formula & symmetry & functional & result \\
\hline
Fe$_2$F$_5$·2H$_2$O & C2/c & r²SCAN+U shifted to the HSE06 gap & static refractive index n(0) 1.57; high-frequency dielectric constant 2.45; refractive index at 589 nm 1.54; long-wavelength Δn 0.050; optical anisotropy Δn (589 nm) 0.074; direct-transition absorption onset at α = 1 × 10⁴ cm⁻¹ 1.45 eV \\
Sc$_6$AsTe$_3$Se$_2$ & C2/m & DFT (r2SCAN) & unscreened plasma energy of the conduction electrons 2.81 eV; lowest principal unscreened plasma frequency 1.89 eV; lowest-energy plasmon 17.30 eV; solar absorptance of an opaque sample 57 %; luminous transmittance T$_{lum}$ for a 10 nm thin film 59 %; spectral width of the indefinite-permittivity range 0.54 eV \\
calcium copper germanide (Ca$_4$Cu$_5$Ge$_3$) & Cm & DFT (r2SCAN) & average Bader volume per Ca atom 13.6 Å3; average Bader volume per Cu atom 19.6 Å3; average Bader volume per Ge atom 24.6 Å3 \\
Y2ScZn2 & Immm & DFT (r2SCAN) & average volume per atom 24.2 Å3/atom \\